Calculated properties

[PBEsol on rescaled r2SCAN geometries] TaSi₂ [#180], B trapped at a vacancy of Ta, B in 4-fold Si coordination (remark: not checked against measurements): binding energy of interstitial boron to the vacancy excluding ZPE (positive for attraction) = 0.55 eV, Eb(B–vacancy) for interstitial B (positive = bound, incl. r²SCAN ZPE) = 0.54 eV